Within DFT-PBEsol, TaFeCoSi (F-43m, no. 216) is found to have a min. optical phonon freq. at Γ (imag. as negative) of 195.6 cm-1.
Within DFT-r2SCAN, Cu<sub>2</sub>HgPbSSe<sub>3</sub> (Cm, no. 8) (on the lattice of Cu2HgGeSSe3) is found to have a min. optical phonon freq. at Γ (imag. as negative) of 18.56 cm-1.
HgZn<sub>7</sub>S<sub>4</sub>Se<sub>4</sub> (P3m1, no. 156) was studied in DFT-PBEsol, where its min. optical phonon freq. at Γ (imag. as negative) equals 17.61 cm-1.
Within DFT-PBEsol, AuFe<sub>2</sub>Zn (P4/mmm, no. 123) is found to have a min. optical phonon freq. at Γ (imag. as negative) of 123.5 cm-1.
Within PET-OMat-S (machine-learned potential), La<sub>2</sub>CuAl (Pmm2, no. 25) is found to have a min. optical phonon freq. at Γ (imag. as negative) of 58.20 cm-1.
Li<sub>4</sub>OBr<sub>2</sub> (I4/mmm, no. 139) (+1.5% uniaxial strain along [110]) was studied in DFT-r2SCAN, where its min. optical phonon freq. at Γ (imag. as negative) equals 84.96 cm-1.
CsSnGaCl<sub>6</sub> (P312, no. 149) was studied in DFT-r2SCAN, where its min. optical phonon freq. at Γ (imag. as negative) equals -49.74 cm-1, its average ε<sub>∞</sub> equals 2.847, its zero-frequency electronic refractive index (directional average) equals 1.687 and its birefringence (n<sub>e</sub> − n<sub>o</sub>) equals -0.185.
Within PET-OMAD-S (machine-learned potential), Cu3Sc3SiSe8 (P-4) (-1.2% biaxial strain in the (001) plane) is found to have a min. optical phonon freq. at Γ (imag. as negative) of 29.66 cm-1.
Tl<sub>2</sub>CdZnF<sub>6</sub> (P4/mmm, no. 123) was studied in SevenNet-0 (machine-learned potential), where its min. optical phonon freq. at Γ (imag. as negative) equals 17.98 cm-1.
Within DFT-r2SCAN, MgInAlTe<sub>4</sub> (I-4, no. 82) is found to have a min. optical phonon freq. at Γ (imag. as negative) of 56.30 cm-1, an average ε<sub>∞</sub> of 6.920, a zero-frequency electronic refractive index (directional average) of 2.631 and a birefringence (n<sub>e</sub> − n<sub>o</sub>) of 0.038.
Within DFT-r2SCAN, Hf<sub>2</sub>TiZr<sub>6</sub>Ag<sub>3</sub> (Cmmm, no. 65) (+3% biaxial strain in the (001) plane, other dimensions held) is found to have a min. optical phonon freq. at Γ (imag. as negative) of 72.29 cm-1.
BaCa2Br6 (P-31m) (+2.4% uniaxial strain along [0001]) was studied in DFT-HSE06, where its min. optical phonon freq. at Γ (imag. as negative) equals 31.04 cm-1.